Calculated properties

YInTeS (space group R3m) by r2SCAN and r2SCAN+rVV10 => electronic permittivity 9.31, ionic permittivity 12.4, refractive index 3.05, birefringence 0.222, reflectance below the gap 0.256, electronic polarisability 20.9 Å³ per formula unit